## Re8BC (space group P-6m2, No. 187)
time-dependent r2SCAN results
position of the main maximum of −Im(1/ε) in TD-DFT: 28.7 eV

## Si3C (space group P-4m2, No. 115)
time-dependent r2SCAN results
position of the main maximum of −Im(1/ε) in TD-DFT: 19.0 eV

## LiRu7N2 (space group R3m)
time-dependent r2SCAN results
position of the main maximum of −Im(1/ε) in TD-DFT: 30.4 eV

## BeMgSiS4 (space group I-4, No. 82)
time-dependent r2SCAN results
position of the main maximum of −Im(1/ε) in TD-DFT: 19.3 eV

## Os7V2C (space group P-3m1, No. 164)
time-dependent r2SCAN results
position of the main maximum of −Im(1/ε) in TD-DFT: 30.2 eV

## Fe7Ge3S13 (space group Cc, No. 9)
time-dependent r2SCAN results
position of the main maximum of −Im(1/ε) in TD-DFT: 19.0 eV

## Re3MoB4 (space group P3m1, No. 156)
time-dependent r2SCAN results
position of the main maximum of −Im(1/ε) in TD-DFT: 27.0 eV

## Re2WC2 (space group P63/mmc, No. 194)
time-dependent LDA results
position of the main maximum of −Im(1/ε) in TD-DFT: 29.2 eV